Calculated properties

crystal; space group; functional; formation energy per atom [eV atom⁻¹]
KNi2Co2Se4; I-4m2; r2SCAN+rVV10; -0.44